{"formula": "RbS", "sg": "Cmce, #64", "xc": "r²SCAN+rVV10", "net magnetization [μB/atom]": 0.00}
{"formula": "MnHfP", "sg": "P-62m, #189", "xc": "PBEsol", "theoretical density [g/cm³]": 10.79, "N(E_F) [per eV per atom]": 0.52}
{"formula": "Be2NF", "sg": "Pmmn, #59", "xc": "r²SCAN+rVV10", "net magnetization [μB/atom]": 0.00}
{"formula": "Cr2EuB6", "sg": "Immm, #71", "xc": "r2SCAN", "largest atom-resolved magnetic moment [μ_B]": 6.56, "saturation magnetic polarisation J_s [T]": 0.00, "magnitude of the spin polarization at the Fermi level [%]": 0.0}
{"formula": "MgCaPN3", "sg": "Cc, #9", "xc": "r2SCAN", "theoretical density [g/cm³]": 3.13, "cohesive energy [eV per atom]": 4.78}
{"formula": "Hf2LaKS6", "sg": "P-31m, #162", "xc": "r2SCAN", "shear modulus μ [GPa]": 11, "Young's modulus (Y) [GPa]": 28}
{"formula": "WLiO3", "sg": "Cc, #9", "xc": "r²SCAN+U", "remark": "the magnetic order is undecided", "net magnetization [μB/atom]": 0.20}
{"formula": "Nd(OH)3·H2O", "sg": "P21/m, #11", "xc": "r²SCAN+rVV10", "theoretical density [g/cm³]": 3.95, "E_hull (compound itself excluded from the hull) [meV atom⁻¹]": 43}
{"formula": "USc2YO6", "sg": "Pmc21, #26", "xc": "r2SCAN", "net magnetization [μB/atom]": 0.00}
{"formula": "Co4Cs3O8", "sg": "P-4, #81", "case": "transition: Curie", "xc": "r²SCAN+U fit to orders, Monte Carlo", "T_C (energy-mapping method) [K]": 902}
{"formula": "AgHgF8", "sg": "P-1", "xc": "PBE", "volume per atom [A^3/atom]": 17.7}
{"formula": "NaFePO4F", "sg": "C2/c, #15", "xc": "r²SCAN+U", "largest atom-resolved magnetic moment [μ_B]": 4.04, "saturation magnetic polarisation J_s [T]": 0.00, "energy by which FM order is favored over the best competing order [meV per magnetic atom]": -48.7}
{"formula": "MnO", "sg": "F-43m", "xc": "r²SCAN+U", "calculated lowest direct bandgap [eV]": 1.11}
{"formula": "NiCu2K2O4", "sg": "C2/m, #12", "xc": "r2SCAN", "ΔE_f [eV per atom]": -1.12}
{"formula": "TiRu2Sb", "sg": "I4/mmm, #139", "xc": "r2SCAN", "volume per atom [A^3/atom]": 15.4}
{"formula": "NbSr2O3N", "sg": "Cmcm, #63", "xc": "r²SCAN+rVV10", "net magnetization [μB/atom]": 0.00}
{"formula": "MnNi3N", "sg": "Pm-3m", "case": "double counting: fixed, kelvin: 600", "xc": "PBEsol+DMFT at 600 K with a fixed double counting, paramagnetic", "DMFT-calculated electronic gap of the paramagnet [eV]": 0.0, "maximum persistent local moment μ_loc (one Cartesian component, paramagnetic DMFT) [μ_B]": 4.0, "largest instantaneous local magnetic moment along one axis from DMFT [μ_B]": 4.12}
{"formula": "PtK2Cl4", "sg": "P4/mmm, #123", "xc": "HSE06", "calculated lowest direct bandgap [eV]": 3.42}
{"formula": "ordered Na0.5Li1.5S", "sg": "P21/m, #11", "xc": "r²SCAN+rVV10", "volume per atom [A^3/atom]": 15.6}
{"formula": "Y2OS2", "sg": "P21/c", "xc": "PBE", "net magnetization [μB/atom]": 0.00}
{"formula": "RuFeO3F2", "sg": "Cc, #9", "xc": "r2SCAN", "E_hull (compound itself excluded from the hull) [meV atom⁻¹]": 41}
{"formula": "Rb2ZnSiS4", "sg": "I-42m", "xc": "r²SCAN+rVV10", "net magnetization [μB/atom]": 0.00}
{"formula": "MnCoLu4O8", "sg": "P2/m, #10", "xc": "r²SCAN+U", "volume per atom [A^3/atom]": 12.0}
{"formula": "Pt2Te3", "sg": "P-3m1, #164", "xc": "optB86b-vdW", "net magnetization [μB/atom]": 0.00}
{"formula": "Al8Fe4Mn", "sg": "I4/mmm, #139", "xc": "r2SCAN", "largest atom-resolved magnetic moment [μ_B]": 3.92, "saturation magnetic polarisation J_s [T]": 0.68, "magnitude of the spin polarization at the Fermi level [%]": 50, "energy by which FM order is favored over the best competing order [meV per magnetic atom]": 20.4}
{"formula": "NiF2", "sg": "P-3m1, #164", "xc": "r²SCAN+U+rVV10", "remark": "the magnetic order is undecided", "net magnetization [μB/atom]": 0.67}
{"formula": "TiSeI", "sg": "P3m1, #156", "xc": "r²SCAN+rVV10", "ΔE_f [eV per atom]": -1.09}
{"formula": "ZnLi2SiS4", "sg": "Pc, #7", "xc": "r²SCAN+rVV10", "calculated band gap [eV]": 3.94, "measured": "ZnLi2SiS4 (orthorhombic): band gap = 3.9 eV"}
{"formula": "Mn2SbTe", "sg": "I-42d, #122", "xc": "r2SCAN", "net magnetization [μB/atom]": 2.25}
{"formula": "Co3CrI8", "sg": "C2/m", "xc": "r²SCAN+U+rVV10", "volume per atom [A^3/atom]": 31.8}
{"formula": "V2N3", "sg": "P-3m1, #164", "xc": "r2SCAN", "remark": "the magnetic order is undecided", "largest atom-resolved magnetic moment [μ_B]": 0.51, "saturation magnetic polarisation J_s [T]": 0.22, "magnitude of the spin polarization at the Fermi level [%]": 100, "energy by which FM order is favored over the best competing order [meV per magnetic atom]": 1}
{"formula": "Rb2NaBiF6", "sg": "Fm-3m", "xc": "HSE06", "calculated band gap [eV]": 6.36}